Computed values

[DFT-PBEsol] wz-Al₀.₇₅Sc₀.₂₅N:Zn,Si with 4.17% Zn and 4.17% Si as percentages of all cation sites, zero pressure, one Al₃₂Sc₁₂Si₂Zn₂N₄₈ SQS (remark: not checked against measurements): a lattice parameter = 3.223 Å, c-axis lattice parameter = 4.998 Å